Task: estimate the HSE06 on r²SCAN geometries result for an O atom (bonded to 2 In and 1 Zn; 3.10 Å from the defect) at interstitial H (charge +1; as a hydroxyl; nearest metals Zn at 2.6 Å, Zn at 2.6 Å, In at 2.8 Å, In at 2.9 Å and Ga at 3.2 Å) in InGaZnO$_4$ (amorphous, low density, 5.24 g/cm³) (remark: such values missed their lab check; a learned potential made the glass).
Answer: ¹⁷O NMR quadrupolar coupling parameter C_Q 5.79 MHz